Calculated properties

## BeAg₂TiSe₄ in I4̄, no. 82, at 1 GPa
r²SCAN results
lowest optical phonon at the zone centre (negative if imaginary): 29.45 cm⁻¹
mean electronic relative permittivity: 8.656
long-wavelength refractive index (mean over directions): 2.942

## Cs₃AgTe in P6₃/m, no. 176
r²SCAN results
remark: doubtful
density of states within about 0.2 eV of the Fermi level: 0.330 states/eV per atom